formula	space group	system	functional	remark	result
diamond cubic Si	Fd-3m	C on Si's site next to Sb on Si's site, charge -1, Cs but nearly C3v symmetry, local vibrational mode: the 2nd highest of 2	RPBE at r2SCAN's lattice	-	harmonic wavenumber (64-site cell, one k-point) 679 cm-1
a-Si$_{3}$N$_{4}$ surface model with NH$_{2}$ and NH terminations (areal densities of 4.3 and 4.3 nm⁻², respectively)	-	band of the bend of NH bonded to two Si (the 3rd highest in wavenumber of 3 such; one mode per cell), 1.2 nm² cell	r2SCAN+rVV10	such values missed their lab check in r2SCAN+rVV10; one small patch, and a learned potential made the glass	harmonic wavenumber 988 cm-1; harmonic wavenumber with D in place of H 787 cm-1
a-HfO$_{2}$ surface at a coverage of 6.7 F atoms per nm²	-	band of the Hf-F stretch of F bonded to Hf (mixed with the antisymmetric Hf-O stretch of O bonded to three Hf; one mode per cell), 1.2 nm² cell	r2SCAN+rVV10	such values missed their lab check in r2SCAN+rVV10; one small patch, and a learned potential made the glass	harmonic wavenumber 650 cm-1
alpha-Al$_{2}$O$_{3}$	-	complex of a substitutional C impurity at the O site and H at an interstitial site, charge +3, C1 symmetry, local vibrational mode: the 2nd highest of 4, a bend or wag of H across its bond to C	PBEsol at r2SCAN's lattice	-	harmonic wavenumber 1600 cm-1
4H-SiC	-	O at an interstitial site, 4H polytype, charge 0, Cs symmetry, local vibrational mode: the only one, an asymmetric C-O-Si stretch	RPBE at r2SCAN's lattice	-	harmonic wavenumber 1233 cm-1
clean Si0.75Ge0.25(001)-2×1	-	band of the Si-H stretch of SiH bonded to Ge and two Si (one mode per cell) at the reacting site after the step Si2H6(g) → Si2H5* + H* (at the two atoms of one dimer (bare Si and bare Si)), 2.4 nm² cell	PBEsol	the product may have lower forms	harmonic wavenumber 2083 cm-1
a-SiO$_{2}$ surface at a coverage of 4.1 OH/nm²	-	band of the umbrella of CH3 bonded to O (mixed with the scissor of CH2 bonded to two C; 3 modes per cell) at the reacting site after the step O-H* + Si(nPr)(OMe)3 → O-Si(nPr)(OMe)2* + MeOH, 1.5 nm² cell	rev-vdW-DF2	such values missed their lab check in r2SCAN+rVV10; one small patch, and a learned potential made the glass; the product may have lower forms	harmonic wavenumber (intensity-weighted mean) 1433 cm-1
dimerized Ge(100)-(2×1) slab with one Ge–OH and one Ge–H bond per dimer (all Ge–OH on the same side of the row)	-	gain peak (mostly the antisymmetric C-H stretch of CH3 bonded to C; the lower in wavenumber of 2 such) in the infrared difference spectrum (after less before, reacting groups only, field normal to the surface, 20 cm-1 line width) of the step O-H* + Hf(NEtMe)4 → O-Hf(NEtMe)3* + HNEtMe, 1.3 nm² cell	r2SCAN+rVV10	the product may have lower forms	harmonic wavenumber 3058 cm-1
bixbyite In$_{2}$O$_{3}$	No. 206	complex of a substitutional N impurity at the O site and a substitutional Zn impurity at the In site, charge +1, C1 symmetry, local vibrational mode: the only one, mainly a stretch of O-N	r²SCAN	its lab check passed, but had no case like this	harmonic wavenumber 994 cm-1; harmonic wavenumber (¹⁵N in place of ¹⁴N at the defect's N) 976 cm-1; harmonic wavenumber (¹⁸O in place of ¹⁶O at an O 1.39 Å from the defect's N) 970 cm-1
gaseous Ir(N2)⁻	-	singlet, anion of: (dinitrogen)iridium	ωB97X-D3(BJ)	a ground state's spin is unsure	harmonic wavenumber (mode 1 of 4 in ascending order) 426 cm-1; harmonic wavenumber (mode 2 of 4 in ascending order) 427 cm-1; harmonic wavenumber (mode 3 of 4 in ascending order) 557 cm-1; harmonic wavenumber (mode 4 of 4 in ascending order) 2127 cm-1
gaseous NH2⁻	-	singlet, anion of: amino radical	ωB97X-D3(BJ)	-	harmonic wavenumber (mode 1 of 3 in ascending order) 1489 cm-1; harmonic wavenumber (mode 2 of 3 in ascending order) 3333 cm-1; harmonic wavenumber (mode 3 of 3 in ascending order) 3417 cm-1
gaseous AsOF2⁺	-	singlet, cation of: difluorooxoarsenic	ωB97X-D3(BJ)	-	harmonic wavenumber (mode 1 of 6 in ascending order) 223 cm-1; harmonic wavenumber (mode 2 of 6 in ascending order) 255 cm-1; harmonic wavenumber (mode 3 of 6 in ascending order) 291 cm-1; harmonic wavenumber (mode 4 of 6 in ascending order) 830 cm-1; harmonic wavenumber (mode 5 of 6 in ascending order) 878 cm-1; harmonic wavenumber (mode 6 of 6 in ascending order) 1128 cm-1
ordered Hf$_{0.5}$Zr$_{0.5}$O$_{2}$	No. 7	complex of a substitutional C impurity at the O site and a substitutional Ta impurity at the Hf site, polar orthorhombic phase, Hf and Zr in alternate (001) planes, charge -1, at a 4-fold site of O, C1 symmetry, local vibrational mode: the only one, mainly a stretch of Ta-C	PBEsol at r2SCAN's lattice	its lab check passed, but had no case like this	harmonic wavenumber 893 cm-1
gaseous GaO2⁻	-	singlet, anion of: gallium dioxide	ωB97X-D3(BJ)	-	harmonic wavenumber (mode 1 of 4 in ascending order) 225 cm-1; harmonic wavenumber (mode 2 of 4 in ascending order) 228 cm-1; harmonic wavenumber (mode 3 of 4 in ascending order) 798 cm-1; harmonic wavenumber (mode 4 of 4 in ascending order) 946 cm-1
bare (0001)-oriented Ru	-	band of the rock of CH3 bonded to three Ru (the lower in wavenumber of 2 such; one mode per cell) at the reacting site before the step Me* + H* → CH4 (earlier: CH4 dissociates at a bond to H), 1.0 nm² cell	r2SCAN+rVV10	such values missed their lab check in r2SCAN+rVV10	harmonic wavenumber 431 cm-1; harmonic wavenumber with D in place of H 311 cm-1
gaseous Sb(OH)⁺	-	doublet, cation of: hydroxoantimony	ωB97X-D3(BJ)	-	harmonic wavenumber (mode 1 of 3 in ascending order) 719 cm-1; harmonic wavenumber (mode 2 of 3 in ascending order) 788 cm-1; harmonic wavenumber (mode 3 of 3 in ascending order) 3784 cm-1